Calculations on the dissociation step *Si(CH$_3$)$_3$ → *Si(CH$_3$)$_2$ + *CH$_3$ on the (111) facet of Pt with optB88-vdW//rev-vdW-DF2 (remark: not checked against measurements) yield a reaction energy with each species adsorbed separately of -0.50 eV.

Calculations on the complexation reaction [WO$_2$(OH)$_2$(H$_2$O)$_2$] + C$_2$H$_4$O$_2$ ⇌ [WO$_2$(C$_2$H$_3$O$_2$)(OH)(H$_2$O)$_2$] + H$_2$O in aqueous medium (ligand, in any protonation state: acetate) with r2SCAN-D4/SMD//B3LYP-D4 with 12 explicit outer waters (remark: not checked against measurements, and ωB97M-V/SMD's mean absolute error on binding constants is 2.5 log units) yield a log K$_{eq}$ at 25 °C of 1.2.

With LAK on r2SCAN geometries, we obtain for an In atom (bonded to 5 O; 2.65 Å from the defect) at an O vacancy holding one H (charge -1; as H on metal; the missing O was bonded to 3 In and 1 Zn; nearest metals Zn at 1.7 Å, In at 1.9 Å, In at 2.7 Å, Zn at 3.1 Å and In at 3.2 Å) in a-InGaZnO (In:Ga:Zn = 5:1:6) (remark: such values missed their lab check, which had only other elements; a learned potential made the glass; metals trap two of the electrons, and in HSE06 such forms are almost never as stable as charge +1) a ¹¹⁵In NQCC (C_Q) of -116 MHz.

With RPBE//r2SCAN+rVV10, we obtain for the ligand transfer F* + AlCl(CH3)2 → CH3* + AlFCl(CH3), which hands CH3 to a top La atom (originally bonded to 9 F; already with 2 CH3 in place of as many F) on LaF3(0001) (1.33 nm² cell) (remark: not checked against measurements) an adsorption energy E$_{ads}$ prior to reaction, with negative values for exothermic adsorption of -0.54 eV and a reaction energy before product desorption, relative to the separated reactants of 0.29 eV.

Calculations on an interstitial N atom complexed with an Al vacancy defect ($\mathrm{N_{i}}$–$\mathrm{Vac_{Al}}$) in Al-Mo compound Al$_8$Mo$_3$ (C2/m) (Al(4i) vacancy, first neighbor Al at 2.68 Å, β = 101°) with r2SCAN + defect scattering theory (remark: not checked against measurements; only the initial slope, as a whole at.% may add far less) yield an average residual resistivity per at.% over crystal directions, dilute limit of 1840 μΩ cm per at.%, a residual resistivity increase per at.% of defects along [100], dilute limit of 1330 μΩ cm per at.%, a specific residual resistivity along the b axis (dilute limit) of 2770 μΩ cm per at.% and a residual resistivity increase per at.% of defects along [001], dilute limit of 1490 μΩ cm per at.%.

With LAK on r2SCAN geometries, we obtain for an In atom (neighbours O at 2.05, 2.13, 2.22, 2.23, 2.28 and 2.44 Å; nearest metal In at 3.20 Å; 2.62 Å from the defect) at interstitial H (charge +1; as a hydroxyl; nearest metals Zn at 2.4 Å, In at 2.5 Å, Zn at 2.5 Å, In at 2.6 Å and Zn at 3.0 Å) in amorphous InZnO_x (In/Zn = 1/3) (remark: such values missed their lab check, which had only other elements; a learned potential made the glass) a ¹¹⁵In NQCC (C_Q) of 269 MHz and a η$_Q$ of 0.69.

Calculations on amorphous indium germanium oxide (In:Ge = 5:1 in atomic ratio) with interstitial hydrogen (number of atoms: 155, sample index: 2) with r2SCAN + transition-state theory (remark: a learned potential made the glass; the activation energy is too high, to judge by measurements on In-Ga-Zn oxides; corrected for the glass's own relaxation) yield an activation energy of the defect diffusion coefficient, charge +1, 100–400 °C of 1.34 eV and a log10 of the pre-exponential factor of the diffusion coefficient in cm²/s, q = +1, from 100 to 400 °C of -1.7.

With HSE06 ΔSCF, we obtain for a Zn atom (bonded to 3 O at 1.81 to 1.94 Å; 2.4 Å from the defect's centre; 1.7 Å into the amorphous In3GaZn2O8 from the interface) at an O vacancy (charge +2; 0.1 Å into the amorphous HfO2 from the interface) in a stack of amorphous HfO$_2$/amorphous In$_3$GaZn$_2$O$_8$ heterostructure (remark: atoms' shifts narrowly missed their lab check; one small model of the interface; includes a wider rearrangement of the stack; atoms move off their sites) a defect-induced shift in the Zn 2p binding energy of the same atom of 1.33 eV.

With PBE0-D3(BJ) on r2SCAN+rVV10 geometries, we obtain for the reaction Ge-Se + NH3 → Ge-NH2 + H-Se of one molecule with one Ge-Se bond in GeSe$_2$ in non-crystalline form (attack on Ge bonded to 4 Se, cleaving one typical 2.35 Å bond to Se that bridges 2 Ge at 107°) (remark: a learned potential made the glass; the highest of 2 saddles) a theoretical zone-center band gap of the transition-state supercell of 2.19 eV.

With PBEsol, we obtain for Mg_6/m-HfO$_2$($\bar{1}$11) with 2.3 terminal OH/nm² and 2.3 bridging OH/nm² (prior to any reaction with the substrate) (remark: the same calculation in r2SCAN+rVV10 missed its lab check; the flat form isn't level) a flat-lying to heaped or upright conversion energy of -0.37 eV.

With ωB97M-V//ωB97X-D3(BJ), we obtain for gaseous ScEt2(OH) (name: diethyl(hydroxo)scandium) a C 2p contribution to the orbital from which the electron is removed in vertical ionisation of 68 %, a Sc 3d contribution to the orbital from which the electron is removed in vertical ionisation of 14 %, a H 1s contribution to the orbital from which the electron is removed in vertical ionisation of 7 %, a C 2s contribution to the orbital from which the electron is removed in vertical ionisation of 4 %, a residual weight of the vertically ionized orbital after projecting out the occupied free-atom shells of 4 % and an RMS radius of the orbital vacated by vertical ionization of 2.0 Å.

Calculations on a ferroelectric o-phase (Pca21) ZrO$_2$ (111) layer between two grounded Ru (0001) contacts (6 cation planes thick, hcp Ru strained to fit the film, abrupt single-domain model, polarization counted from cubic fluorite, with 1/2 H added for each outermost cation at its top interface, polarized away from the top interface) with PBEsol on r2SCAN+rVV10 geometries (remark: not checked against measurements) yield an out-of-plane electric field E$_z$ inside the film (negative if antiparallel to P) of 0.9 MV/cm.

With r2SCAN + T-matrix and Boltzmann transport, we obtain for interstitial C in MgO (Fm-3m) (charge +4, no free-carrier scattering, 1e20 defects/cm³) (remark: this method missed its lab check on dopants that give free carriers; the defect's scattering is probably a little low) an average defect scattering rate of 2 THz phonons from the force-constant difference alone of 11 ns⁻¹, an average defect scattering rate of 3 THz phonons from the force-constant difference alone of 47 ns⁻¹, an average defect scattering rate of 4 THz phonons from the force-constant difference alone of 140 ns⁻¹, an average defect scattering rate of 6 THz phonons from the force-constant difference alone of 250 ns⁻¹, an average defect scattering rate of 8 THz phonons from the force-constant difference alone of 310 ns⁻¹ and an average defect scattering rate of 12 THz phonons from the force-constant difference alone of 360 ns⁻¹.

With PBEsol ΔSCF on r2SCAN+rVV10 geometries, we obtain for a Cl atom (in Cl4W; bonded to W, and to Ti of the surface; one of 4 alike) of the adsorbed product of the step WCl5 → WCl4* + Cl* on bare TiN(100) (coverage 0.86 per nm²) (remark: not checked against measurements; may be in another magnetic state; the product may have lower forms) a BE(Cl 2p3/2) + Φ(adsorbate-free surface) − BE(Cl 2p3/2, Cl bonded to H in HCl gas) of -5.33 eV.

With r2SCAN on HSE06 geometries, we obtain for a Fe-for-Ga substitution complexed with a Zn-for-Ga substitution ($\mathrm{Fe_{Ga}}$–$\mathrm{Zn_{Ga}}$) in monoclinic Ga$_2$O$_3$ (charge 0, spin 2, on the Ga site with 4 O at a mean 1.84 Å and the Ga site with 6 O at a mean 2.00 Å, about C1 symmetry, nucleus: Fe with 6 O at 1.75 to 2.13 Å, part of the defect and with the most spin) (remark: transition-metal guests' couplings missed their lab check; the orbital term is left out, and may be large) an isotropic component of the ⁵⁷Fe A tensor of -14.8 MHz and an iron-57 axial hyperfine constant (A∥ − A$_{iso}$)/2 of -3.93 MHz.

With PBEsol with a finer k-mesh on r2SCAN+rVV10 geometries, we obtain for ferroelectric orthorhombic (Pca2_1) Hf$_{0.5}$Zr$_{0.5}$O$_2$(001) sandwiched between short-circuited Si-terminated CoSi$_2$(001) electrodes (8 cation planes thick, ordered alloy, fluorite-type CoSi2 strained to fit the film, abrupt single-domain model, polarization counted from cubic fluorite, with 1 O added for each outermost cation at its top interface, at the top electrode) (remark: the same calculation in r2SCAN+rVV10 missed its lab check; the electrode is strained by up to 5.1%; an electrode reconstructed; includes any change in the interface's bonding) an electron barrier change ΔΦ$_n$ upon polarization switching (away from the electrode minus toward it) of 0.31 eV.

With ωB97M-V//r2SCAN+rVV10, we obtain for the ligand transfer F* + Al(CH3)3 → CH3* + AlF(CH3)2, which hands CH3 to a top Al atom (originally bonded to 3 O and 3 F; already with 1 CH3 in place of as many F) on fluorine-passivated α-Al$_2$O$_3$(0001) with 15.3 fluorine atoms per nm² (1.37 nm² supercell) (remark: r2SCAN+rVV10 missed its lab check on barriers; a surface atom is also pulled from its site; other bonds change too; the product has a lower form) a max_(i<j) (E$_j$ − E$_i$) along the reaction path, including desorption of 3.19 eV.

With r2SCAN ΔSCF on r2SCAN+rVV10 geometries, we obtain for a C atom (bonded to 3 H and C; one of 9 alike) of intact adsorbed Ta(NtBu)(NEt2)3 on bare Ru(0001) surface (surface concentration Γ = 0.63 nm⁻²) (remark: not checked against measurements) an initial-state part of the C 1s shift (relative to C bonded to 3 H and C in gaseous Ta(NtBu)(NEt2)3, a mean over 9 such atoms, after adding the adsorbate-free surface's work function) of 1.96 eV.

With RPBE on rescaled r2SCAN geometries, we obtain for interstitial S in Ti5Si3 (P63/mcm) (under 1 bar of S2, if no compound forms) (remark: not checked against measurements; beyond the dilute limit, so only a formal value) a log10 of the sulfur solubility (atoms per host atom) at 100 °C of 36.0, a log10 of the sulfur solubility (atoms per host atom) at 400 °C of 17.3 and a log10 of the sulfur solubility (atoms per host atom) at 800 °C of 8.7.

With HSE06 on r2SCAN geometries, we obtain for an O atom (bonded to 4 In; 3.20 Å from the defect) at interstitial H (charge -1; as a hydroxyl; nearest metals In at 2.5 Å, In at 2.6 Å, In at 2.6 Å, In at 2.7 Å and In at 3.0 Å) in amorphous In2O3 (remark: such values missed their lab check; a learned potential made the glass; it may ionize in a larger cell; metals trap two of the electrons, and in HSE06 such forms are almost never as stable as charge +1; includes a lasting rearrangement of the glass) a NQCC C_Q for ¹⁷O of 1.23 MHz.

With rev-vdW-DF2, we obtain for a 3-layer stack of α-In2Se3-type Ga2Se3 (fourfold side up) in AcBbA BaCcB CbAaC stacking (anion positions in capital letters, lowest atomic plane first) (remark: not checked against measurements; rough, as the gap is nearly or fully closed) a VBM energy with the top-side vacuum level set to zero of -4.101 eV and a CBM vs. vacuum (top surface) of -4.220 eV.

With HSE06, we obtain for an Y-for-Sn substitution ($\mathrm{Y_{Sn}}$) in rutile SnO$_2$ (charge +1, spin 1, about C2v symmetry, nucleus: O with 2 Sn at 2.04 Å and 1 Y at 2.18 Å, 3.01 Å from the atom with the most spin, mean of 2 alike) an isotropic ¹⁷O hyperfine constant A$_{iso}$ of -2.53 MHz, a uniaxial hyperfine constant b of the oxygen-17 nucleus (A∥ = a + 2b) of -1.91 MHz, a Voronoi spin population of the atom of 0.029 electrons, a site-projected net spin of s character (PAW sphere) of 0.001 electrons and a l = 1 component of the spin population in the atom's PAW sphere of 0.027 electrons.

Calculations on the gas-phase dissociative ionization e⁻ + As(NH2)(OtBu)2 → As(NH2)(OtBu) + OtBu⁺ (rearranged) + 2 e⁻ with B2GP-PLYP-D3(BJ)//ωB97X-D3(BJ) (remark: not checked against measurements) yield a thermochemical threshold at 0 K of 9.14 eV.

With r2SCAN+rVV10, we obtain for the etch step (*O)2SiCl2 + HF(g) → (*O)SiCl2F + *OH (HF breaking the Si-O back bond; once the site has reacted with 1 HCl) on α-cristobalite SiO$_2$(101) surface with a coverage of 4.9 Cl/nm² (cell area 1.63 nm²) (remark: charges from the smooth valence density) a Bader charge on the reacting Si in the TS of 3.10 e, a Bader charge on the reacting O in the TS of -1.55 e, a Bader charge on the reacting F in the TS of -0.80 e and a Bader charge on the reacting H in the TS of 0.70 e.